Computed values

DD-PBE0 gives CHN [I4mm] (at 2 GPa) an onset energy of strong light absorption (abs. coeff. 10/μm) of 10.52 eV, a reflectance R at λ = 589 nm of 4.435 %, a refractive index at 589 nm of 1.534, a 589 nm extinction coefficient of 0.000, a refractive index at 193 nm of 1.635 and a 193 nm extinction coefficient of 0.000.
MACE-MPA-0 (machine-learned potential) gives Mn4NbPtC2 [Immm] a heat of formation of -0.22 eV per atom.